{"formula": "c-Si", "case": "Ag_Si-H_i associate, charge 0, spin 1, about C3v symmetry, nucleus: Si with 1 H at 1.49 Å and 3 Si at 2.33 Å, 4.29 Å from the atom with the most spin", "xc": "HSE06", "remark": "not fully relaxed", "atomic spin population (Voronoi partitioning) [electrons]": 0.004, "atomic s spin population ρs (PAW sphere) [electrons]": -0.001, "PAW-sphere p spin population of the atom [electrons]": 0.001, "d-orbital spin population in the atom's PAW sphere [electrons]": 0.001}
{"formula": "InGaZnO4", "sg": "P2/m", "case": "Sb on Ga's site, Ga and Zn ordered in rows, charge 0", "xc": "r2SCAN", "remark": "such values missed their lab check", "O 1s BE(defective) − BE(pristine), initial state only, 2-atom mean for the lower-valued of 2 kinds of site at 4.1 Å from the defect centre [eV]": -0.43, "initial-state O 1s core-level binding energy shift relative to the pristine crystal for an atom 4.1 Å from the defect center (higher value of 2 inequivalent site types at that distance) [eV]": 0.22}
{"formula": "3C-SiC", "sg": "F-43m", "case": "point defect Au_Si, 3C polytype, charge +1, spin 1, about C1 symmetry, nucleus: C with 3 Si at 1.86 to 1.87 Å and 1 Au at 2.12 Å, with the most spin", "xc": "HSE06", "remark": "the ground state is unsure", "isotropic ¹³C hyperfine coupling constant [MHz]": 19.3, "¹³C anisotropic hyperfine parameter b (A∥ = a + 2b) [MHz]": 17.4, "atomic spin population (Voronoi partitioning) [electrons]": 0.391, "atomic s spin population ρs (PAW sphere) [electrons]": 0.012, "PAW-sphere p spin population of the atom [electrons]": 0.210}
{"formula": "a-Si3N4 surface model with NH2 and NH terminations (areal densities of 4.3 and 4.3 nm⁻², respectively)", "case": "band of the bend of NH bonded to two Si (mixed with the antisymmetric Si-N stretch of NH bonded to two Si; the 2nd highest in wavenumber of 3 such; 3 modes per cell), simulation cell of 1.2 nm²", "xc": "r2SCAN+rVV10", "remark": "such values missed their lab check in r2SCAN+rVV10; one small patch, and a learned potential made the glass", "harmonic wavenumber of the lowest mode in the band [cm⁻¹]": 1080, "harmonic wavenumber of the highest mode in the band [cm⁻¹]": 1137, "harmonic IR band position for out-of-plane polarization [cm⁻¹]": 1130, "harmonic wavenumber for an electric field parallel to the surface [cm⁻¹]": 1106}
{"formula": "amorphous oxide of In and Zn in the atomic ratio 5:1", "case": "Zn atom (neighbours O at 1.93, 1.99, 2.01 and 2.05 Å; nearest metal In at 3.07 Å), pristine, quenched model 7", "xc": "r2SCAN ΔSCF", "remark": "not checked against measurements; a learned potential made the glass", "XPS chemical shift ΔEb of the Zn 2p level relative to its mean in the defect-free film [eV]": 0.21}
{"formula": "Ge-I", "case": "N_Ge-O_i associate, at the measured lattice, charge 0, spin 1/2, about C1 symmetry, nucleus: Ge with 4 Ge at 2.45 Å, 4.03 Å from the atom with the most spin, the higher in isotropic coupling's size of 2 such", "xc": "r2SCAN on HSE06 geometries", "atomic spin population (Voronoi partitioning) [electrons]": 0.035}
{"formula": "H atom in an interstitial position near the boundary between orthorhombic Hf0.5Zr0.5O2(100) and amorphous Al2O3", "case": "0.9 Å into the orthorhombic Hf0.5Zr0.5O2 from interface 2, bonded to 1 O at charge +1, bonded to 1 Al + 1 Hf + 1 Zr at charge -1, Fermi level at the VBM of orthorhombic Hf0.5Zr0.5O2, against H2 molecules", "xc": "r2SCAN", "remark": "one site in one model; not checked against measurements", "defect formation energy in charge state +1 [eV]": -1.89, "defect formation energy in charge state -1 [eV]": 3.84}
{"formula": "(100)-oriented Si0.5Ge0.5 with a 2×1 surface whose dimer atoms each carry one H", "case": "etch step H2O2(g) → H2O (near the surface, with no covalent bond to it) + O (on a further Ge and its neighbour Ge), with the surface's Ge-Ge and Ge-Ge parted (the first reaction of H2O2 near the Ge-Ge back bond of (*Ge)(*Si)(*SiH)GeH), near the site: one Ge that starts bonded to Si at 2.38, Ge at 2.44, Ge at 2.44 and Ge at 2.46 Å, 1.22 nm² cell", "xc": "RPBE//r2SCAN+rVV10", "remark": "not checked against measurements; one random arrangement of the alloy", "initial-state adsorption energy Ead (negative for binding) [eV]": 0.13, "E(product) − E(separated reactants) [eV]": -1.25}